DFT results

Crystal; Space group; System; Functional; Remark; Result
a-SiO₂ with 4.1 surface OH sites per nm²; -; "etch step (*O)SiF3 + CF4(g) → *OCF3 + SiF4(g) (CF4 breaking the last Si-O back bond; once the site has reacted with 2 HF), reaction site: Si, initial bonds to F: 1.56, 1.57 and 1.57 Å, to O: 1.60 Å, bond broken: 1.60 Å, cell area: 1.45 nm²"; r2SCAN+rVV10; "one patch of a glass that a learned potential made; one site of one small amorphous model; the surface is metastable, as it has a lower form"; "E_HOMO − E_vac of the slab before reaction -8.19 eV; energy of the lowest unoccupied state of the initial slab, referenced to vacuum -1.76 eV; difference in outward supercell dipole between the transition state and the starting surface (TS minus surface) 0.12 e Å"
monoclinic hafnium oxide; P2₁/c, monoclinic; Hf-site Si adjacent to a native O interstitial, charge -2, at a 3-fold site of O, C1 symmetry, local vibrational mode: the 3rd highest of 3; HSE06 at r2SCAN's lattice; "its lab check passed, but had no case like this; may lie within the host's longitudinal optical band"; ω_harm 850 cm⁻¹
amorphous InGaZnO₄ with one O atom replaced by N; -; nearest neighbors of the original O atom: Ga (1.86 Å), In (2.17 Å), Zn (2.18 Å), Zn (2.19 Å); HSE06; "a learned potential made the glass; not checked against measurements, and a related check on crystals missed; one site in one model"; (+/-) charge transition level above the VBM 2.04 eV
4H-silicon carbide; -; C-site O adjacent to C-site O, 4H polytype, charge +1, spin 1/2, on the hexagonal site of C and the hexagonal site of C, about C1 symmetry, nucleus: Si with 1 O at 1.68 Å, 2 C at 1.87 to 1.88 Å and 1 Si at 2.36 Å, 3.06 Å from the atom with the most spin; HSE06; "this charge is never the stable one; the isotropic part lacks core polarization"; "weakest principal silicon-29 hyperfine coupling -44.3 MHz; ²⁹Si principal hyperfine coupling constant (intermediate in magnitude) -45.3 MHz; ²⁹Si A-tensor eigenvalue of greatest magnitude -73.3 MHz"
clean Mo(110); -; "C atom (bonded to 2 H and 2 C; one of 2 alike) of intact adsorbed BuSH, at a coverage of 0.89/nm²"; RPBE ΔSCF on r2SCAN+rVV10 geometries; "its lab check passed, but had no case like this; at best metastable, as a reacted form is lower; the hole is probably overscreened in this small cell; a charge-transfer final state, so the main line may lie higher"; C 1s binding energy (referenced to the Fermi level, calibrated to one measured line) 285.20 eV
zero-bias junction of FE HfO₂(001) (Pca2_1) with O-terminated RuO₂(100) on both sides; -; 8 cation planes thick, rutile RuO2 strained to fit the film, abrupt single-domain model, polarization counted from cubic fluorite, planes counted from the interface that the polarization points away from; r2SCAN+rVV10; "not checked against measurements; an electrode reconstructed"; "avg. cation Bader charge, cation plane no. 7 2.65 e; avg. cation Bader charge, cation plane no. 8 2.61 e"
cerium-doped HfO₂ in the polar Pca2_1 phase, Ce on 6.25% of cation sites; -; biaxially strained (-3%) (111) film, one Hf₃₀Ce₂O₆₄ special quasi-random supercell, monodomain state, direction 1 the long axis and direction 3 the polar axis, with P measured from fluorite; r2SCAN; not checked against measurements; clamped-film piezoelectric coefficient d33,f along the film normal -4.56 pm/V
amorphous indium-gallium oxide (1:1 In:Ga); -; "O atom (bonded to 1 In and 2 Ga; 3.11 Å from the defect) at interstitial H (charge -1; as a hydroxyl; nearest metals Ga at 2.5 Å, In at 2.6 Å, Ga at 2.8 Å, In at 3.2 Å and In at 3.3 Å)"; HSE06 on r2SCAN geometries; "such values missed their lab check; a learned potential made the glass; metals trap two of the electrons, and in HSE06 such forms are almost never as stable as charge +1"; nuclear quadrupole coupling constant C_Q of ¹⁷O -4.43 MHz
Si(001)-(2×1):Br surface, apart from the reacting sites; -; reaction SiH3CH3(g) → SiH2CH3* + H* (dissociative adsorption) at the two atoms of one dimer (bare Si and bare Si), 2.36 nm² supercell; RPBE//r2SCAN+rVV10; r2SCAN+rVV10 missed its lab check on barriers; "forward reaction barrier from the adsorbed state 0.30 eV; relative energy of the transition state (zero = separated reactants) 0.29 eV; reverse reaction barrier 1.80 eV"
am-In₂O₃; -; "In atom (bonded to 6 O; 2.57 Å from the defect) at interstitial H (charge +1; as a hydroxyl; nearest metals In at 2.6 Å, In at 2.6 Å, In at 2.7 Å, In at 3.1 Å and In at 3.3 Å)"; HSE06 on r2SCAN geometries; "such values missed their lab check, which had only other elements; a learned potential made the glass; the sign means little, as η is near 1"; ¹¹⁵In quadrupolar coupling constant C_Q -148 MHz
organosilicate glass (SiCOH) with CH2 as a quarter of its bridges (modelled as Si32C16O48H32); -; reaction Si-C + H2 → Si-H + H-C of one molecule with one Si-C bond, at one 1.88 Å bond picked for a low transition state, with the attacked Si bonded to 1 O and 3 C, and the leaving C to 2 H and 2 Si at angles of 107°, 108° and 117° to the bond; r2SCAN+rVV10; "barely checked against measurements; the glass is a bond-switching model; other bonds change too; probably about 0.2 eV too low, to judge by coupled cluster on molecules"; "barrier height ΔE‡ relative to the infinitely separated molecule and glass 2.59 eV; activation energy relative to the molecule's lowest-energy state next to the bond 2.59 eV"
gaseous SnH3(NHtBu); -; name: (tert-butylamido)trihydridotin; ωB97M-V//ωB97X-D3(BJ); -; positive-ion energy change on relaxing from the neutral's geometry -0.61 eV
gaseous NiCl2(SMe2); -; name: dichloro(dimethyl sulfide)nickel; ωB97X-D3(BJ); -; "Ni–Cl distance (center to ligand) 2.135 angstrom; Ni–S interatomic distance 2.316 angstrom; angle between two Ni–Cl bonds 155 degrees; Cl–Ni–S valence angle 102 degrees"
hcp cobalt; -; single vacancy; RPBE; this method missed its lab check; "relaxation volume ΔV_rel -3.1 Å³; strain derivative of the formation energy under tensile biaxial strain in the (001) plane 65 meV/%; slope of defect formation energy vs. axial tensile strain, uniaxial stress in the [100] direction 18 meV/%"
gas-phase dissociative electron attachment e⁻ + (SiMe2OMe)2O → (CH3)2SiOSi(CH3)2OCH3 + OCH3⁻; -; parent molecule: 1,3-dimethoxytetramethyldisiloxane; ωB97M-V//ωB97X-D3(BJ); not checked against measurements; thermodynamic energy threshold E_thr at 0 K 3.80 eV
bare Ru(0001); -; "N atom (in C8H20N2Si; bonded to H, C and Si) of reacted SiH2(NHtBu)2 (split into C8H21N2Si (on Ru) and H (on Ru)), coverage 0.63 per nm²"; RPBE ΔSCF on r2SCAN+rVV10 geometries; "not checked against measurements; other products may be lower"; core-level N 1s binding-energy shift (relative to N bonded to H, C and Si in gaseous SiH2(NHtBu)2, after adding the adsorbate-free surface's work function) -0.74 eV
an O vacancy holding one H in amorphous In-Ga-Zn oxide (In:Ga:Zn = 1:3:6); -; charge +1, with H bonded to In at 2.04 Å, In at 2.05 Å, and 2.49 Å from the nearest O; r2SCAN; "a learned potential made the glass; this method's wavenumbers just missed their lab check"; "harmonic ν_max of H 1037 cm⁻¹; net charge on H by Bader partitioning -0.49 e"
Li4La3Ge4; Immm; r2SCAN structure, axes a < b < c; HSE06 + Boltzmann transport with a constant relaxation time; "the same calculation in r2SCAN missed its lab check on Hall coefficients for a constant mean free path; so anisotropic that a polycrystal's value can lie far from the mean"; "low-field Hall coefficient R0 for H ∥ a at T = 295 K -4.50 ×10⁻¹⁰ m³/C; low-field ordinary Hall constant at 295 K for a field applied along the b direction (positive if hole-like) 7.36 ×10⁻¹⁰ m³/C; 295 K low-field ordinary Hall coefficient (B along c, electrons negative, holes positive) 15.5 ×10⁻¹⁰ m³/C; direction-averaged ordinary low-field Hall coefficient RH at 295 K (negative for electrons) 6.13 ×10⁻¹⁰ m³/C"
silicon–iron neutral-atom pair in isolation; -; lowest state identified, spin-unrestricted SCF; scalar-relativistic CCSD(T); unlike r2SCAN's; number of unpaired electrons (nα − nβ) at r = 0.9 Å 0.00
gas-phase reaction Pd(Me-amd)2 + H2O → Pd(OH)(Me-amd) + HMe-amd; -; Me-amd: N,N'-dimethylacetamidinato; transition-state theory on CCSD(T)//PBE0-D3(BJ); "not checked against measurements; the saddle lies below the separated products; the barrier from the reactants' complex may be much higher"; "lg(k′/s⁻¹) at 200 °C and 100 Pa coreactant partial pressure, pseudo-first-order -6.7; lg(k′/s⁻¹) at 300 °C and 100 Pa coreactant partial pressure, pseudo-first-order -3.8; lg(k′/s⁻¹) at 400 °C and 100 Pa coreactant partial pressure, pseudo-first-order -1.7"
the gas-phase dissociative ionization e⁻ + Ru(allyl)I(CO)2 → Ru(allyl)I(CO) + CO⁺ + 2 e⁻; -; -; PBE0-D3(BJ)//ωB97X-D3(BJ); not checked against measurements; thermodynamic energy threshold E_thr at 0 K 15.40 eV
bare (0001) surface of α-Al₂O₃; -; "surface O atom (bonded to 3 Al, and to Ti of the adsorbate; level with the adsorbate-free surface's top heavy atom; one of 3 alike) beside reacted TiI4 (split into I3Ti (on Al and O) and I (on Al)), at a coverage of 0.73/nm²"; r2SCAN on r2SCAN+rVV10 geometries; "other products may be lower; less sure, as electrons probably drifted into a level that the hole pulls down"; Bader charge on O in the core-hole state, including the charge of the hole -0.92 e
dissociation of adsorbed CHNC(CH₃)NC into adsorbed CNC(CH₃)NC and H on Rh(111); -; -; optB88-vdW//rev-vdW-DF2; "the same calculation in rev-vdW-DF2 missed its lab check; no saddle, as the path falls straight to the products"; barrier along the proposed path, relative to the adsorbed reactant 0.74 eV
CH₃C(CH)(CH₃)NH₂_ads on copper (111); -; -; rev-vdW-DF2; this method missed its lab check; formation energy E_f with respect to gaseous CH₄, NH₃ and H₂ 3.55 eV